Computed values

| Formula | Symmetry | System | Functional | Result |
|---|---|---|---|---|
| MoNbTa2Se8 | Imm2 | neutral Ta vacancy (V(Ta)), 24-atom simulation cell, with respect to the elemental phases | r²SCAN+rVV10 | defect formation energy 4.19 eV |
| GaRbSbH | P3m1 | Bi incorporated on the Sb sublattice (Bi(Sb)), site fraction 1/9 | HSE06 | theoretical widest gap near the Fermi level 1.226 eV; theoretical gap between filled and empty levels 1.226 eV |